Crystal	Symmetry	Case	Theory	Result
Y$_{12}$Ga$_{3}$O$_{5}$	Ia-3d, #230	-	r²SCAN	E$_{f}$ -1.75 eV/atom
Gd$_{3}$O(CO$_{3}$)$_{3}$(OH)	P31c, #159	-	r²SCAN	bulk modulus K 90 GPa
YSbO3	R-3	-	r²SCAN+U	magnetization M 0.00 Bohr magnetons per atom
Ta$_{3}$Au	P4mm, #99	-	r²SCAN	magnetization M 0.00 Bohr magnetons per atom
Zn$_{2}$GeSiAs$_{4}$	I-4, #82	-	r²SCANh	E$_{f}$ -0.27 eV/atom
CaY$_{3}$Sb$_{4}$S$_{12}$	Pm, #6	(101) face	r²SCAN+rVV10	surface energy σ 0.48 J/m²
W$_{2}$O$_{3}$(PO$_{4}$)$_{2}$	P2$_{1}$/c, #14	-	r²SCAN+U	elastic shear modulus 56 GPa; elastic modulus 136 GPa
Ta$_{2}$W$_{2}$O$_{11}$	R-3m, #166	-	r²SCAN+rVV10	theoretical density 6.53 g/cm3; energy above the convex hull of competing phases 60 meV/atom; atomization energy per atom 6.93 eV/atom